Calculated properties

With RPBE, we obtain for substitutional sulfur adjacent to an interstitial fluorine atom in diamond-cubic Ge (Fd-3m, cubic) (exp. lattice, q = +1, C3v) (remark: the cell may be too small) a bond length r(F–Ge) at the defect centre (64-site cell, one-point Brillouin-zone sampling) of 1.968 Å and a mean S–Ge distance over 3 neighbors of the defect S atom in a 64-site cell with one k-point of 2.465 Å.
Calculations on NbBr5 adsorbed on Si-terminated NbSi2(10-12) precovered with 5.2 I per nm² (1.53 nm² cell) with RPBE//rev-vdW-DF2 (remark: the same calculation in rev-vdW-DF2 missed its lab check on clean surfaces; an adsorbed state may be short-lived; it may split as it lands; it binds differently on the clean surface) yield an adsorption energy difference from the bare surface (positive if weaker) of 1.32 eV.
With r2SCAN, we obtain for a missing oxygen atom adjacent to an interstitial hydrogen atom in α-OSn (charge +1, atom: Sn with 3 O at 2.16 to 2.20 Å, 2.3 Å from the defect) (remark: the H fills the vacancy) a ground-state q<sub>Bader</sub>(Sn) of 1.25 e and a change in Sn Bader charge relative to the perfect crystal of -0.07 e.
Calculations on lanthanum replacing hafnium adjacent to a missing oxygen atom in HfO<sub>4</sub>Zr (Pc, monoclinic) (polar orthorhombic phase, Hf and Zr in alternate (001) planes, charge 0, spin 1/2, on the O site with 2 Hf and 1 Zr at a mean 2.11 Å, about C1 symmetry, nucleus: O with 2 Hf at 2.08 to 2.33 Å and 2 Zr at 2.17 to 2.23 Å, 2.23 Å from the atom with the most spin) with PBEsol on HSE06 geometries yield an isotropic part of the ¹⁷O hyperfine tensor of -11.2 MHz, an electron–nuclear dipolar coupling constant T for ¹⁷O (A∥ = A<sub>iso</sub> + 2T) of -4.40 MHz and a net spin within the atom's Voronoi cell of 0.073 electrons.
Calculations on the gas-phase abstraction Ru(cymene)(chd) + CH<sub>3</sub> → Ru(cyclo[C(CH(CH<sub>2</sub>)(CH<sub>3</sub>))CHCHC(CH<sub>3</sub>)CHCH])(chd) + CH<sub>4</sub> (chd: 1,3-cyclohexadiene, cymene: p-cymene) with ωB97X-D3(BJ) yield a ΔS<sub>rxn</sub> at 298 K and 1 bar of 0.2 J/(mol K) and a change in zero-point energy on reaction of 0.2 kJ/mol.
With r2SCAN, we obtain for an O atom (bonded to 3 Ga; 2.62 Å from the defect) at an O vacancy holding two H (charge 0; as two H on metals; the missing O was bonded to 3 Ga; nearest metals Ga at 1.9 Å, Ga at 1.9 Å, Ga at 2.1 Å, Ga at 3.1 Å and Ga at 3.6 Å) in amorphous In-Ga-O with In:Ga = 1:5 (remark: such values missed their lab check; a learned potential made the glass) a ¹⁷O quadrupole coupling C_Q (eQV_zz/h) of 5.37 MHz and an EFG asymmetry parameter η of 0.08.
Calculations on the reaction Si-O + H2 → Si-H + H-O of one molecule with one Si-O bond in a-ZrSiO<sub>4</sub> (for one 1.59 Å Si–O bond chosen for a low-energy transition state, attacked Si bonded to 4 O, leaving O bonded to 1 Si and 1 Zr with a bond angle of 126°) with r²SCAN on r²SCAN+rVV10 geometries (remark: barely checked against measurements; a learned potential made the glass; other bonds change too; probably about 0.2 eV too low, to judge by coupled cluster on molecules; the search is unsure in glasses with a metal; the highest of 2 saddles; the attacked bond doesn't fully break) yield an energy of the activated complex relative to the free gas and the bare glass of 1.55 eV and an activation energy relative to the molecule's lowest-energy state next to the bond of 1.38 eV.
With PBEsol ΔSCF on r²SCAN geometries, we obtain for niobium replacing hafnium adjacent to a missing hafnium atom in m-HfO<sub>2</sub> (charge -3, atom: O with 1 Nb at 1.85 Å and 1 Hf at 2.02 Å, 1.9 Å from the defect) (remark: such values missed their lab check) an O 1s core-level shift relative to the same site in the perfect crystal of -0.77 eV and an O 1s XPS chemical shift vs. the mean of all oxygen sites in the defect-free crystal of -1.00 eV.
With r²SCAN-D4/SMD//B3LYP-D4, we obtain for the aqueous SiF<sub>3</sub>-OSiH<sub>3</sub> + OH⁻ reaction (Si–O cleavage, SiO<sub>2</sub> cluster model) (4 added explicit waters, c(etchant) = 1 mol/L, along the associative path) (remark: this method missed its lab check) a ΔG‡ at 25 °C (maximum rise in G from the reactants or any prior minimum) of 55.8 kJ/mol and a base-10 logarithm of the per-bond Eyring rate in s⁻¹ at 25 °C and an etchant concentration of 1 mol L⁻¹ of 3.0.
Calculations on iron diffusing by the vacancy mechanism in hexagonal MoP (P-6m2, hexagonal) (substitutional on the Mo site, paired with V_Mo) with RPBE on r²SCAN geometries (remark: the same calculation in r2SCAN missed its lab check) yield an E<sub>a</sub> for diffusion at constant c<sub>v</sub> of 3.59 eV.
With PBEsol, we obtain for an NbOI2-type monolayer of NbOBr2 (at +2% strain along the metal-oxygen chain axis with the other axis held, relaxed from a polar start) (remark: not checked against measurements) a 2D stress along the axis of the metal–oxygen chains, tensile taken as positive of 1.81 N/m and a 2D stress σ along the halide-bridged axis, positive for tension of 0.12 N/m.
With rev-vdW-DF2, we obtain for Ir in place of one Al atom in the top plane of the Al/Ru-terminated RuAl(110) surface (remark: this method missed its lab check on pure metals) a ΔE<sub>sub</sub> (Ir from Ir(s), Al to Al(s)) of 1.86 eV and a segregation energy E<sub>seg</sub> with respect to the same type of site at a depth of 4.2 Å (negative if this site is favoured) of -0.20 eV.
Calculations on oxygen replacing selenium adjacent to a missing tungsten atom in 2H-Se<sub>2</sub>W (P6<sub>3</sub>/mmc, hexagonal) (2H polytype, at the measured lattice, charge -1, Cs symmetry, local vibrational mode: the 3rd highest of 4) with r2SCAN (remark: the ground state's spin is unsure; may lie within the host's longitudinal optical band) yield a fraction of the mode's kinetic energy localized on the defect's O atom of 0.81, a mode KE fraction on one W (1.96 Å from defect O) of 0.04, a mode KE fraction on one W (1.95 Å from defect O) of 0.03 and an angle between the c axis and the displacement of the defect O atom of 55 degrees.
Calculations on magnesium diffusing by the vacancy mechanism in cubic AlRh (Pm-3m, cubic) (substitutional on the Rh site, paired with V_Rh) with optB86b-vdW on r²SCAN geometries (remark: not checked against measurements; an upper bound; activation energies built on it missed their lab check) yield a migration energy for three-dimensional diffusion of 3.50 eV and a maximum saddle-point energy of the dopant-moving jumps, with the lowest dopant–vacancy pair as zero of 1.45 eV.
With r2SCAN, we obtain for an aluminum self-interstitial in wurtzite AlN (charge +3, Cs symmetry, local vibrational mode: the 2nd highest of 2, mostly of atoms other than the defect's Al, in a phonon gap) a kinetic energy distribution (KED) fraction of the mode for Al at 2.40 Å from the defect Al (higher-share atom of 2) of 0.03, a kinetic energy distribution (KED) fraction of the mode for Al at 2.40 Å from the defect Al (lower-share atom of 2) of 0.02 and a fraction of the mode's kinetic energy on one N atom 1.82 Å from the defect Al atom of 0.02.
With r²SCAN with semicore states, we obtain for an In atom (bonded to 6 O at 2.10 to 2.45 Å) in a-InGaZnO (In:Ga:Zn = 3:1:1) (defect-free, melt-quenched sample 6) (remark: such values missed their lab check, which had only other elements; a learned potential made the glass) a ¹¹⁵In NQCC (C_Q) of -146 MHz.
Calculations on the reaction AlH(N(CH3)2)2* → AlH(N(CH3)2)* + N(CH3)2* on Al-terminated D023-ZrAl3(110) with harmonic transition-state theory on r²SCAN+rVV10//rev-vdW-DF2 (remark: the same calculation in rev-vdW-DF2 missed its lab check on barriers) yield a log10(k<sub>f</sub>/s⁻¹) at 200 °C of 3.8, a log10(k<sub>f</sub>/s⁻¹) at 300 °C of 5.6, a log10(k<sub>f</sub>/s⁻¹) at 400 °C of 6.8, a log10 of the reverse reaction rate per site in s⁻¹ at unit coverages and 300 °C of 4.3 and a log10 of the fraction of gas-phase collisions with the surface that lead to reaction at 300 °C of 0.0.
With a mean-field microkinetic model on r²SCAN+rVV10//rev-vdW-DF2 (worse than guessing on published processes), we obtain for thermal AB-cycle ALD of Mo<sub>5</sub>Si<sub>3</sub> (A = MoO<sub>2</sub>Br<sub>2</sub>, B = SiH<sub>2</sub>Cl<sub>2</sub>) on Si-terminated Mo<sub>5</sub>Si<sub>3</sub>(110) (doses: 10 Pa for 2 s then 100 Pa for 10 s, with 5 s purges) (remark: this model missed its lab check; some by-products' volatility is assumed; saturation is unsure, as dense layers rebuild the surface; no growth of Mo5Si3, with solid SiO2 favoured; that may be false, as this functional puts deposition too far uphill; not yet steady) a net number of Mo atoms deposited per unit area per cycle at 200 °C of 0.00 atoms/nm² and a net number of Si atoms deposited per unit area per cycle at 200 °C of 0.00 atoms/nm².
Calculations on CH<sub>3</sub>CH(CH<sub>3</sub>)OH(a) → CH<sub>3</sub>CH(CH<sub>3</sub>)O(a) + H(a) on Ru(0001) precovered with 1.3 2,3-dimethylbutadiene/nm² (1.59 nm² cell, dmbd: 2,3-dimethylbutadiene) with RPBE//rev-vdW-DF2 (remark: the reactant is unbound in this method, so this means little) yield an energy barrier for the surface reaction from the adsorbed initial state of 0.69 eV.
Calculations on Se-substituted AlN (P63mc, N-site dopant fraction 2.78%, dopant concentration 1.3×10²¹ cm⁻³) (periodic array of neutral dopants, undoped r2SCAN lattice, site symmetry m, no SOC) with HSE06 on r²SCAN geometries (remark: not checked against measurements) yield a doping-induced conduction band edge shift ΔE<sub>c</sub> for the lowest split level (majority spin) of -1.616 eV, a lowest majority-spin CBM sublevel spectral weight of 14 %, a ΔE on doping (2nd-lowest sublevel of the split CB edge, majority spin) of 0.059 eV and a spectral weight of level 2 (second-lowest in energy) of the split conduction band edge, majority spin of 74 %.
With DD-PBE0 on HSE06 geometries, we obtain for calcium replacing gallium adjacent to a gallium self-interstitial in monoclinic Ga<sub>2</sub>O<sub>3</sub> (charge +1, spin 1/2, on the Ga site with 6 O at a mean 2.00 Å, about C1 symmetry, nucleus: O with 4 Ga at 1.90 to 2.11 Å, 2.92 Å from the atom with the most spin) (remark: this charge is never the stable one) an isotropic part of the ¹⁷O hyperfine tensor of -80.0 MHz, an electron–nuclear dipolar coupling constant T for ¹⁷O (A∥ = A<sub>iso</sub> + 2T) of -10.2 MHz, a ¹⁷O quadrupole coupling constant of -2.08 MHz and a net spin within the atom's Voronoi cell of 0.070 electrons.
With HSE06 on r²SCAN geometries, we obtain for a Zn atom (bonded to 4 O; 3.30 Å from the defect) at an O vacancy with one H 2.9 Å away (charge -1; as H on metal; the missing O was bonded to 4 Zn; the metals nearest to the vacant site are Zn at 1.1 Å, Zn at 1.6 Å, Zn at 2.2 Å, Zn at 3.2 Å and Zn at 3.3 Å) in a-InGaZnO (In:Ga:Zn = 1:1:4) (remark: such values missed their lab check; a learned potential made the glass; metals trap two of the electrons, and in HSE06 such forms are almost never as stable as charge +1; includes a lasting rearrangement of the glass) a QCC C_Q for Zn-67 of -12.8 MHz.
Calculations on a Ga atom (bonded to 4 O; 3.62 Å from the defect) at an O vacancy holding two H (charge 0; as two H on metals; the missing O was bonded to 1 In, 1 Ga and 1 Zn; nearest metals Zn at 1.8 Å, Ga at 2.1 Å, In at 2.6 Å, Ga at 3.1 Å and Ga at 3.2 Å) in a-InGaZnO (In:Ga:Zn = 1:2:1) with r2SCAN (remark: such values missed their lab check; a learned potential made the glass) yield a ⁷¹Ga NMR quadrupolar coupling parameter C_Q of 15.3 MHz and an EFG asymmetry parameter η of 0.30.
Calculations on gaseous MnCpCl with ωB97X-D3(BJ) yield a molecular dipole moment of 3.22 D.
Calculations on gaseous Ru(CH3O)2F3 with PBE0-D3(BJ)//ωB97X-D3(BJ) (remark: a ground state's spin is unsure) yield an energy of the quartet relative to the doublet of -7.0 kJ/mol.
With ωB97X-D3(BJ), we obtain for gaseous Hf(NMe2)3(NSi2H6) (name: tris(dimethylamido)(disilylamido)hafnium) a shortest distance from the central hafnium atom to a ligand nitrogen atom of 2.032 Å, a maximum centre-to-ligand Hf–N distance of 2.093 Å, a θ<sub>min</sub>(N–Hf–N) of 105 degrees and a maximum N-Hf-N angle of 114 degrees.
With DD-PBE0 on HSE06 geometries, we obtain for calcium replacing zirconium adjacent to titanium replacing zirconium in monoclinic O<sub>2</sub>Zr (charge -1, spin 1/2, about C1 symmetry, nucleus: Zr with 7 O at 2.05 to 2.22 Å, 2.2 Å from the atom with the most spin) (remark: this charge is never the stable one; the isotropic part lacks core polarization) a ⁹¹Zr dipolar hyperfine term T (A∥ = a<sub>iso</sub> + 2T) of 0.33 MHz.
Calculations on nitrogen replacing oxygen in cubic In<sub>2</sub>O<sub>3</sub> (charge +2, spin 1/2, about C1 symmetry, nucleus: O with 4 In at 2.09 to 2.29 Å, 3.23 Å from the atom with the most spin) with HSE06 yield an atomic p spin population ρ<sub>p</sub> (PAW sphere) of 0.023 electrons.
Calculations on the reaction Si-O + H2S → Si-SH + H-O of one molecule with one Si-O bond in BPSG (Si<sub>28</sub>B<sub>6</sub>P<sub>4</sub>O<sub>75</sub> model, Si:B:P = 14:3:2) (one representative site, d(Si–O) = 1.61 Å, ∠Si–O–Si = 150°, attacked Si bound to 4 O, leaving O to 2 Si) with r²SCAN on r²SCAN+rVV10 geometries (remark: barely checked against measurements; the glass is a bond-switching model; probably about 0.2 eV too low, to judge by coupled cluster on molecules) yield an energy of the activated complex relative to the free gas and the bare glass of 2.54 eV and an activation energy relative to the molecule's lowest-energy state next to the bond of 2.56 eV.
With PBEsol on r²SCAN geometries, we obtain for an In atom dissolved interstitially in amorphous WO<sub>3</sub> (charge state +3, averaged over cells) (remark: not checked against measurements; a learned potential made the glass; may be too low, as a lower state was found) an energy barrier to migrate 10 Å from the most stable site of 2.22 eV.
With r2SCAN, we obtain for an O vacancy holding one H in amorphous Ga-Sn-Zn oxide (Ga:Sn:Zn = 1:2:4) (mean over sites, Fermi level at the conduction band minimum, against ½O2 and ½H2) (remark: a learned potential made the glass; not checked against measurements) an E<sub>f</sub> (q = +1) of 3.18 eV.
With PBE0-D3(BJ)//ωB97X-D3(BJ), we obtain for the gas-phase ligand exchange MoHCp(CO)3 + Zn(C2H5)2 → Mo(C2H5)Cp(CO)3 + ZnH(C2H5) (remark: not checked against measurements) a ΔH<sub>r</sub>(T = 298 K) of 57.7 kJ/mol.